Calculated properties

Compound, Symmetry, System, Functional, Transition level above valence band (+1/-1) [eV], Transition level below conduction band (+1/-1) [eV]
Mg5(BO3)3F, Pnma, "Si on B's site, site 8d at 0.07 0.58 0.04", HSE06 hybrid DFT, 5.29, 1.97